Calculated properties

Q: What does PBEsol+DMFT give for MnLaSbO$_6$ [P312] ((10$\bar{1}$0) plane strained biaxially by -3%, remaining dimensions unchanged)?
A: The largest persistent d-electron local moment in the paramagnet is 2.937 Bohr magnetons and the maximum instantaneous local moment of a d shell is 3.138 Bohr magnetons.

Q: What does PBEsol+DMFT give for PdNiReSe$_6$ [P312]?
A: The largest persistent d-electron local moment in the paramagnet is 0.140 Bohr magnetons, the maximum instantaneous local moment of a d shell is 1.085 Bohr magnetons and the ratio of the quasiparticle effective mass to the band mass is 1.062.

Q: What does PBEsol+DMFT give for Ga$_6$PtRhLa$_2$ [Amm2]?
A: The largest persistent d-electron local moment in the paramagnet is 0.040 Bohr magnetons, the maximum instantaneous local moment of a d shell is 1.158 Bohr magnetons and the ratio of the quasiparticle effective mass to the band mass is 1.016.

Q: What does PBEsol+DMFT give for V$_2$ZnO$_6$ [C2]?
A: The largest persistent d-electron local moment in the paramagnet is 0.049 Bohr magnetons and the maximum instantaneous local moment of a d shell is 1.468 Bohr magnetons.